DFT results

## Hf2CoN2 (hafnium cobalt nitride) [#139]
DFT-HSE06 results
density of states within about 0.2 eV of the Fermi level: 0.237 states/eV per atom

## Y4SnC2Bi [#187]
HISS results
density of states within about 0.2 eV of the Fermi level: 0.272 states/eV per atom

## Sc3Pd2Al3Si (scandium palladium aluminum silicide) [#189], (10-10) slab, 18.4 Å film
DFT-HSE06 results
density of states within about 0.2 eV of the Fermi level: 0.290 states/eV per atom

## Pd5In2Ge (palladium indium germanide) [#55], (100) slab, 8.4 Å film
v2-sregTM results
density of states within about 0.2 eV of the Fermi level: 0.384 states/eV per atom

## TiRh6Al5 intermetallic [#65], (010) slab, 19.0 Å film
DFT (LDA) results
density of states within about 0.2 eV of the Fermi level: 0.440 states/eV per atom

## La3AuGa3Ge2 (lanthanum gold gallium germanide) [#189], (10-10) slab, 12.6 Å film
HISS results
density of states within about 0.2 eV of the Fermi level: 0.300 states/eV per atom

## TiPd2In [P63/mmc], (10-10) surface, 3.8 Å film
DFT (LDA) results
density of states within about 0.2 eV of the Fermi level: 1.402 states/eV per atom

## Ti3SnC [P4/mbm], (100) surface, 11.8 Å film
DFT-r2SCAN results
density of states within about 0.2 eV of the Fermi level: 0.949 states/eV per atom

## TaNb6Co6 [R-3m], (10-11) surface, 12.6 Å film
DFT-HSE06 results
density of states within about 0.2 eV of the Fermi level: 0.803 states/eV per atom

## Rh5Pt2 intermetallic [#139], (001) slab, 13.4 Å film
SOGGA results
density of states within about 0.2 eV of the Fermi level: 1.386 states/eV per atom

## VPd intermetallic [#123], (110) slab, 3.8 Å film
DFT-HSE06 results
density of states within about 0.2 eV of the Fermi level: 0.859 states/eV per atom

## SrMgZn, (001) film, about 8 Å thick (on the ordered crystal's own axes), with Eu for the outermost Sr
DFT-HSE06 results
density of states within about 0.2 eV of the Fermi level: 0.662 states/eV per atom
spin polarisation near the Fermi level: -11.99 %
largest spin moment on one atom: 7.037 μB